Calculated properties

formula  space group  case  method  remark  surface energy [J m-2]  observed
ordered Sc0.5Al0.5N  No. 123  (110) facet, t_film = 10.7 Å  PET-OMAD-S (machine-learned potential)  -  1.15  -
B1 NaCl  -  (110) facet, t_film = 15.8 Å  DFT-PBE  doubtful: it includes the strain energy of another functional's geometry  0.32  NaCl (Fm-3m): surface energy = 0.3 J/m² (in air, splitting)
β-tin Si  I41/amd  (001) surface, 10.6 Å film  CHGNet 0.3.0 (machine-learned potential)  -  0.26  Si (Fd-3m): surface energy = 1.23 J/m² ({111} implied)
D022 Al3V  -  (100) facet, t_film = 9.4 Å  DFT-PBE  -  1.89  -
ordered In0.5Ga0.5P0.5As0.5  No. 160  (11-20) facet, t_film = 6.2 Å  DFT-PBE  -  0.60  -
GaIn2AsSb2  No. 44  (010) facet, t_film = 6.7 Å  rVV10  doubtful: it includes the strain energy of another functional's geometry  0.57  -
orthorhombic PtSi  No. 62  (010) facet, t_film = 7.2 Å  DFT (LDA)  doubtful: it includes the strain energy of another functional's geometry  1.79  -
ordered Ta0.5Nb0.5Ru  No. 123  (110) facet, t_film = 4.3 Å  DFT-PBEsol  -  2.58  -
WSiC2  No. 160  (11-20) facet, t_film = 9.3 Å  DFT-PBE  -  1.92  -
δ′-NbN  No. 194  (10-10) facet, t_film = 12.9 Å  PET-MAD-S 1.6 (machine-learned potential)  -  2.35  -
zinc-blende AlAs  F-43m  (110) surface, 6.1 Å film  DFT (LDA)  doubtful: it includes the strain energy of another functional's geometry  0.94  -
AlGaInAs3  No. 186  (10-10) facet, t_film = 10.6 Å  r2SCAN+SOC  doubtful: it includes the strain energy of another functional's geometry  0.57  -
rock salt YN  No. 225  (110) facet, t_film = 3.4 Å  PET-OMAD-S (machine-learned potential)  -  1.72  -
In2B  No. 58  (001) facet, t_film = 9.5 Å  PBE+D4  doubtful: it includes the strain energy of another functional's geometry  1.00  -
Al2BAs3  No. 156  (11-20) facet, t_film = 5.7 Å  DFT-PBE  doubtful: it includes the strain energy of another functional's geometry  0.49  -
AuCo3  No. 221  (111) facet, t_film = 4.2 Å  DFT-PBEsol  -  1.77  -
YNbO4  P2/c  (001) surface, 8.0 Å film  DFT (LDA)  doubtful: it includes the strain energy of another functional's geometry  1.40  -
FeNi  No. 187  (11-20) facet, t_film = 3.7 Å  MEAM (force field)  -  2.16  -
quartz (SiO2)  No. 154  (0001) facet, t_film = 7.4 Å  RPBE+D3  doubtful: it includes the strain energy of another functional's geometry  2.15  SiO2 (quartz, P3121): mean surface energy = 0.78 J/m² (powder)
Pb3C2Ge  No. 156  (11-20) facet, t_film = 6.0 Å  vdW-DF  doubtful: it includes the strain energy of another functional's geometry  -0.31  -
ordered CdS0.2Te0.8  No. 160  (11-20) facet, t_film = 4.6 Å  DFT-PBE  -  0.15  -
RhLaSi3  No. 107  (100) facet, t_film = 6.4 Å  DFT (r2SCAN)  -  1.22  -
Ga2AsBi  No. 160  (11-20) facet, t_film = 8.4 Å  revPBE  doubtful: it includes the strain energy of another functional's geometry  0.20  -
Sc2Ni2Sn  P4/mbm  (100) surface, 3.6 Å film  PET-OMat-S (machine-learned potential)  -  1.39  -